According to r²SCAN, As_O in cubic scandium oxide has a Bader charge of the As atom in charge state +7 of 2.76 e.